BaHg (110) surface (space group Pm-3m), thickness t = 17.3 Å
functional: GGA-PBE
remark: doubtful: it includes the strain energy of another functional's geometry
E_surf: 0.41 J/m2

WCr3O8 (space group Cmmm), neutral vacancy on the Cr sublattice (V_Cr) (site 1 of 2), 24-atom cell, chemical potentials of the pure elements
functional: GGA-PBE
remark: doubtful: it includes the strain energy of another functional's geometry
defect formation energy: 4.93 eV